| compound | space group | theory | remark | ΔE_mix vs. Amm2 Mg₄La₂PtLi and Amm2 In₄La₂PtLi [meV per atom] |
|---|---|---|---|---|
| LiPtLa₂In₂Mg₂ | P1 | DFT (PBEsol) | doubtful: the cell and its end members may not have kept one structure | -46.80 |